First-principles data

formula; space group; case; method; result
wurtzite SiGe; P63mc, no. 186; -1.2% (0001) biaxial strain; M08-HX; calculated direct band gap 3.649 eV
HfTeH2; R3m; -; PET-OMAD-S (machine-learned potential); bulk modulus B_0 93 GPa